baddeleyite (zirconia), substitutional Se impurity at the O site (SeO), charge +1, spin 1/2, on the O site with 3 Zr at a mean 2.09 Å, about C1 symmetry, nucleus: Zr with 6 O at 2.05 to 2.28 Å and 1 Se at 2.54 Å, 2.54 Å from the atom with the most spin; hybrid DFT (HSE06) (remark: this charge is never the stable one; the isotropic part is numerically unsure by about 3 MHz; the isotropic part lacks core polarization); A(⁹¹Zr) principal value (smallest in magnitude) -10.0 MHz; zirconium-91 principal hyperfine coupling (intermediate in magnitude) -10.8 MHz; largest-magnitude principal value of the ⁹¹Zr hyperfine tensor -25.0 MHz